{"formula": "Sc3Mn4Fe14In4Sn14", "sg": "Amm2, no. 38", "xc": "r2SCAN", "shear modulus [GPa]": 65, "elastic modulus [GPa]": 160}
{"formula": "Al2Hf5N3", "sg": "R-3m, no. 166", "case": "(01-12) surface", "xc": "r2SCAN", "surface energy [J m⁻²]": 1.77}
{"formula": "Re2OsGeAs6", "sg": "I4/mmm, no. 139", "case": "(211) surface", "xc": "r2SCAN+rVV10", "surface energy [J m⁻²]": 1.07}
{"formula": "Zn15PdHf16O48", "sg": "P1", "xc": "HSE06", "volume per atom [Å³ per atom]": 11.7}
{"formula": "VMnB8", "sg": "P2_12_12, no. 18", "xc": "r2SCAN", "density [g/cm^3]": 4.30, "E_compound − E_competing phases [meV/atom]": 54, "cohesive energy Ec [eV atom⁻¹]": 6.01, "electronic DOS g(EF) [per eV per atom]": 0.16}
{"formula": "Cr3Ru2HgGe", "sg": "P4/nmm, no. 129", "case": "(001) surface", "xc": "r2SCAN", "work function φ [eV]": 4.29}
{"formula": "YAG (Y3Al5O12)", "xc": "r2SCAN", "self-trapping energy EST of a hole [eV]": 0.66, "separation between the STH level and the top of the valence band [eV]": 2.01}
{"formula": "Sc4ON3", "sg": "Pm-3m, no. 221", "xc": "r2SCAN", "shear modulus [GPa]": 164, "elastic modulus [GPa]": 391}